r²SCAN predicts that Nb2Co (space group I4/mcm) (elements: metals) has a lowest energy change on exchanging the positions of two dissimilar atoms of 2.51 eV.